First-principles data

r2SCAN+rVV10 run on hydroxylated monoclinic HfO2(-111), with 2.3 terminal OH and 2.3 bridging OH per nm², reaction Ni(CO)4 → Ni(CO)3* + CO (neutral ligand's displacement), 1.31 nm² cell finished: R(Ni-O) in the transition-state geometry, new bond = 2.49 Å, TS bond length of the Ni–C bond that is cleaved = 2.07 Å, lower bound on the magnitude of the imaginary frequency at the transition state = 110 1/cm